At the rev-vdW-DF2 level, O2 on N's site in free-standing monolayer h-BN (remark: the conduction band edge is a weakly bound state; such values missed their lab check) shows a (+/0) level's depth below the conduction band minimum of 4.64 eV and a (0/-) level's depth below the conduction band minimum of 2.88 eV. At the r2SCAN level, interstitial F in TiAl (P4/mmm) (under 1 bar each of HF and H2, if no compound forms) (remark: not checked against measurements; run without spin, though r2SCAN would give the crystal moments) shows a log₁₀ c_eq (dissolved F atoms per host atom, T = 100 °C) of -14.2, a log₁₀ c_eq (dissolved F atoms per host atom, T = 400 °C) of -10.0 and a log₁₀ c_eq (dissolved F atoms per host atom, T = 800 °C) of -7.9. At the RPBE//rev-vdW-DF2 level, the dissociation of SiBr3CH3* into SiBr2CH3* and Br* on the Si-terminated TiSi(210) surface (lattice parameters b < c < a) (remark: the reactant is unbound in this method, so this means little) shows an activation energy from the adsorbed reactant of 0.23 eV. According to r²SCAN-D4//ωB97X-D3(BJ), ion-pair dissociation of gaseous Co(OAc) into Co⁺ and OAc⁻ by electron impact (remark: not checked against measurements) has a thermodynamic threshold energy at 0 K of 8.64 eV. According to r2SCAN, the Ba(Ga) defect in ZnInGaO4 (R3m, no. 160) has a barium Bader net charge at a total defect charge of -1 of 1.48 e. According to ωB97M-V//r²SCAN+rVV10, the reaction Si(OH)(OtBu)3 → C12H27O4Si* + H* (by O-H scission, opening one of the surface's Si-N bonds; Si(OH)(OtBu)3 = tris(tert-butoxy)(hydroxy)silane) on amorphous Si3N4 with 4.3 NH2 and 4.3 NH per nm² (1.16 nm² cell) (remark: r2SCAN+rVV10 missed its lab check on barriers; a lower path may exist; crowded by its periodic images; its edge-sharing tetrahedra may be unusually reactive; one patch of a glass that a learned potential made; the slab has a lower form) has an activation energy E_a referenced to the adsorbed state of 0.92 eV and a TS energy relative to separated reactants of -0.60 eV. According to ωB97M-V//ωB97X-D3(BJ), the gas-phase reaction Hf(CH3)2Cp2 + SiCl(OSiH3)3 → Hf(CH3)Cp2Cl + Si(CH3)(OSiH3)3 (second reactant: a molecular model of a chloride; surface modeled: silica) (remark: not checked against measurements) has a ΔH_r(T = 298 K) of -114.7 kJ/mol, a Gibbs free energy of the products relative to the reactants at 100 °C and 1 bar of -106.2 kJ/mol, a Gibbs free energy of the products relative to the reactants at 200 °C and 1 bar of -104.5 kJ/mol, a Gibbs free energy of the products relative to the reactants at 300 °C and 1 bar of -102.8 kJ/mol and a Gibbs free energy of the products relative to the reactants at 400 °C and 1 bar of -101.1 kJ/mol. At the r2SCAN level, Nb in place of Hf in a stack of (010) monoclinic HfO2 between (001) TiN electrodes (3.1 angstrom from the electrode's outer atomic plane at interface no. 1, inside monoclinic HfO2, bonding partners 7 O, 9.4×10¹³ per square centimetre) (remark: one site in one model; includes another atom's leaving its site; includes a wider rearrangement of the stack; not checked against measurements) shows a formation energy at the electrode's Fermi level (against bcc Nb and hcp Hf) of 3.04 eV.